DFT results

r²SCAN run on ordered Zr0.5Ti0.5WN (0 1 0) surface [Amm2], 14.1 Å film (remark: doubtful: the cells may differ in a second way, such as a distortion that only some of them made, so their differences needn't come from the stated change) finished: work function φ = 4.27 eV
PBE run on copper(II) oxide (1 0 1) surface [P42/mmc], 7.6 Å film finished: work function φ = 5.46 eV; vs lab value: CuO (C2/c): work function = 5.34 eV (photoemission)
PBEsol run on TiVSi2 (1 0 0) surface [Immm], 3.4 Å film finished: work function φ = 3.76 eV
PBEsol run on Cu3Sn (0001) surface [P63/mmc], 4.3 Å film finished: work function φ = 4.48 eV
PBE run on CoNiSi2 (0 0 1) surface [P21], 4.4 Å film finished: work function φ = 4.71 eV
PBE run on CuSc (0 1 0) surface [Cmcm], 19.8 Å film finished: work function φ = 3.46 eV
PBE run on Sr, (311) film, about 8 Å thick, with Cs for the outermost Sr finished: work function φ = 2.07 eV
PBEsol run on ZrSeTe, Y substitutional on Zr in a sheet, 14.3% Y finished: work function φ = 5.28 eV
PBEsol run on S-phase MgCuAl2 (0 0 1) surface, 3.5 Å film finished: work function φ = 4.11 eV
PBE run on SnGeSb4Se8, As substituting for Se (site 4 of 8) in a sheet, 6.25% As (remark: doubtful) finished: work function φ = 5.08 eV
r²SCAN run on Y2PtZn (1 1 0) surface [P4/mmm], 12.6 Å film finished: work function φ = 3.44 eV
PBEsol run on TiCo2Al (1 1 0) surface [P4/mmm], 4.1 Å film finished: work function φ = 4.59 eV